DFT results

second intermediate in the aqueous cleavage of the Si-Sb bond of SiH2(OH)-SbH2 (a cluster model of antimony-doped silicon) by water (helped by NH3), 3 further explicit waters, etchant at 1 mol/L, associative path; at this point: with the bond broken and a new group on the center by B3LYP-D4/C-PCM → Si–Sb_LG distance (LG: leaving group) 4.472 Å